Calculated properties

Compound	Symmetry	Case	Theory	WF [eV]
PtTeY₂	No. 160	(11-20) face, 12.4 Å thick film	DFT (LDA)	3.70